Calculated properties

DFT-r2SCAN run on Mg₅ZnO₆ in R32, B-on-Zn substitution, 1 in 4 finished: lattice constant a = 5.947 Å, cell length c = 12.96 Å, average distance from the dopant site to its 5 nearest neighbors = 1.842 Å, per-atom volume change ΔV/V_0 = -0.142 %
BEEF-vdW run on HgCdSSe in P3m1, P_S defect (next to 4 Cd), 1/9 substitution (remark: doubtful: it includes the strain energy of another functional's geometry) finished: substitution energy E_sub = 2.32 eV
HISS run on Cu2NiCo3 in P-6m2 finished: theoretical band-gap energy = 0.00 eV
DFT-PBEsol run on In2Ga6As2Bi3Sb3 in C2 finished: formation enthalpy = -0.06 eV/atom